At the rev-vdW-DF2 level, incoming Si atom adsorbed on Rh(111) with 7.0 SiCl per nm² already on the surface (1.01 nm² cell) shows a shortest bond from adsorbate Si to surface Rh of 2.31 Å. According to RPBE, Σ3 [1$\bar{1}$0]((33$\bar{1}$)/(1 1 13)) asymmetric tilt GB of fcc Ir (remark: not checked against measurements; the cut leaves faces that lie above the crystal's plain ones) has a work of separation of 4.22 J/m². At the r2SCAN+rVV10 level, one Pd atom on a free-standing h-BN sheet, one layer thick, with a 21.8° grain boundary built from 5-7 dislocation cores with N-N bonds (where it lands from above) (remark: this method missed its lab check) shows a height above the sheet's mid-plane of 2.09 Å. At the DFT (r2SCAN) level, a Zn atom (neighbours O at 1.96, 1.96 and 2.04 Å; H at 1.63 Å; nearest metal Zn at 2.96 Å; 1.63 Å from the defect) at interstitial H (charge -1; as H on metal; nearest metals Zn at 1.6 Å, Zn at 1.7 Å, In at 3.2 Å, In at 3.2 Å and Ga at 3.3 Å) in InGaZnO$_{4}$ in the amorphous state (remark: such values missed their lab check; a learned potential made the glass; usually not the lowest form at this charge; the sign means little, as η is near 1) shows a quadrupole coupling C_Q of ⁶⁷Zn of 13.5 MHz and a field-gradient asymmetry η of 0.92. At the DFT (PBEsol) level, wurtzite Ga$_{0.75}$Sc$_{0.25}$N doped with 50% Al on the cation sites (stress-free, one quasi-random Al24Sc12Ga12N48 cell, uniform polarization reversal through the layered hexagonal structure) (remark: not checked against measurements) shows a switching barrier of 140.3 meV per formula unit and an energy of the reversed state relative to the start, with the dopants left in place of 2.3 meV per formula unit. According to r2SCAN+rVV10, a freestanding (111)-oriented Hf$_{0.5}$Zr$_{0.5}$O$_{2}$ thin film 5 cation layers thick, cut from the ferroelectric orthorhombic Pca2_1 phase (polar axis c, Hf and Zr in alternate planes, with 1 × (NH2⁻ added on the positive face and H⁺ added on the negative face) per 45 Å² cell) (remark: not checked against measurements; sensitive to the arrangement of H) has a vacuum level at the polarization's positive face minus that at its negative face of 0.21 eV and a change in ionisation energy from the bare film (from the bulk band edge, mean of both faces) of -0.79 eV. At the PBEsol ΔSCF on r2SCAN+rVV10 geometries level, a C atom (bonded to 3 H and In; C-In 2.18 Å; one of 2 alike) of intact adsorbed InMe3 on (110) surface of molybdenum with a 2×1 superstructure of oxygen in threefold hollows at half-monolayer coverage (coverage 0.89 per nm²) (remark: not checked against measurements; at best metastable, as a reacted form is lower) shows a core-level C 1s binding-energy shift (relative to C bonded to 3 H and In in gaseous InMe3, after adding the adsorbate-free surface's work function) of -1.50 eV. At the rev-vdW-DF2//r2SCAN+rVV10 level, MoO2Cl2 adsorbed on a full inhibitor layer of 1,3-dimethylimidazol-2-ylidene (bound by IMe → C5H7N2* + ½ H2; 3.4 per nm²) on bare TiN(100) surface (1.78 nm² cell) (remark: not checked against measurements; its electronic state is in doubt) shows a molecular adsorption energy (negative if bound) of -2.96 eV. At the PBEsol (partly with r2SCAN force constants) + T-matrix and Boltzmann transport level, interstitial Li in wurtzite BeO (P63mc) (charge +1, no free-carrier scattering, averaged over directions) (remark: the same calculation in r2SCAN missed its lab check on dopants that give free carriers; the defect's scattering is probably a little low) shows a threshold defect concentration (lowering the lattice thermal conductivity at 300 K by 10%) of 1.7e+19 cm⁻³ and a threshold defect concentration (lowering the lattice thermal conductivity at 300 K by 50%) of 3.2e+20 cm⁻³. According to DFT (r2SCAN), C on the P site neighboring S on the P site in indium monophosphide (charge 0, Cs symmetry, local vibrational mode: the highest of 3, mainly a stretch of In-C) has a harmonic wavenumber of 546 cm-1, a harmonic wavenumber (64-site cell, one k-point) of 548 cm-1 and a harmonic wavenumber (¹³C in place of ¹²C at the defect's C) of 525 cm-1. According to HSE06//r2SCAN+rVV10, the removal of one surface atom as SiBr2(g) on Si(110), with one H on each top Si atom, after replacing 2.4 H per nm² by Br (1.25 nm² cell) (remark: not checked against measurements; an upper bound) has a removal energy (at the easiest site found, with any ligands taken from the surface) of 4.93 eV. At the rev-vdW-DF2//r2SCAN+rVV10 level, the reaction Si2H6(g) → Si2H5* + H* (dissociative adsorption; Si2H5 goes to the Ge atom and H to the Sn atom) at the two atoms of one dimer (bare Ge and bare Sn) on H/Ge(001)-(2×1), H-covered everywhere but the reaction site (2.56 nm² cell) (remark: not checked against measurements) shows an adsorption energy before reaction (negative if bound) of -0.39 eV and a reaction energy (from the separated reactants to the product) of -0.98 eV.